According to optB88-vdW, FeSb3 (Im-3) has a density of states within about 0.4 eV of the Fermi level of 0.756 states/eV per atom, a spin polarisation near the Fermi level of -63.49 % and a largest spin moment on one atom of 0.932 μB.
According to DFT-LDA, the (001) surface of Ta2TiC3 (I4/mmm) (13.2 Å film) (remark: doubtful: it includes the strain energy of another functional's geometry) has a surface energy of 1.73 J/m2.
According to MACE-MPA-0+D3(BJ) (machine-learned potential), a two-dimensional structure of monoclinic Hf2S4Se2Zr (C2/m, No. 12) (number of layers: 1) has a cleavage energy of 0.43 J/m2.
At the DFT (PBE) level, Ge-site Al (Al_Ge) (site 5 of 7) in trigonal ordered Ge0.875Si0.125 (P3m1, No. 156) (substituted fraction x = 1/28) shows a lattice constant a of 4.038 Å, a lattice constant c of 13.29 Å, a mean distance from the doped site to its 4 nearest neighbours of 2.476 Å and a change in volume per atom of -0.004 %.
At the PBE+D3(BJ) level, Zr2Br3Cl5 (P1) (remark: doubtful) shows a hole mass (harmonic mean over directions) of 3.269 m_e.
At the PBE+D3(BJ) level, Se-site As (As_Se) (next to 3 W) in trigonal Mo3S6Se2W (P3m1, No. 156) (substituted fraction x = 1/6) shows a substitution energy of 1.57 eV.
According to DFT (PBEsol), Hf substituting for Zr in C15 ZrV2 (Fd-3m) (1 in 8) has a density of states within about 0.4 eV of the Fermi level of 1.704 states/eV per atom.
At the revTPSS level, the (11-20) surface of Cd2PI (P3m1) (10.9 Å film) shows an electron affinity of 3.78 eV.
According to HSE06@PBE, the (110) surface of monoclinic aluminum orthotantalate (AlTaO4) (C2/m, No. 12) (10.9 Å thick layer) has an ionization potential of 8.24 eV.
At the AM05 level, the (11-20) surface of rhombohedral ordered Ge0.5Si0.5C (R3m, No. 160) (7.9 Å thick layer) shows a work function of 4.58 eV.
At the PBE+D3 level, Cd2ZnSSe2 (I-4m2) (remark: doubtful: it includes the strain energy of another functional's geometry) shows a formation energy of -0.66 eV/atom.
According to DFT (PBEsol), a neutral N vacancy (V_N) (next to 4 Al and 2 Sc) in tetragonal ordered Sc0.5Al0.5N (P4/mmm, No. 123) (supercell of 64 atoms) has a mean outward shift of the defect site's first shell of neighbours of 0.075 Å and a largest shift of a host atom of 0.130 Å.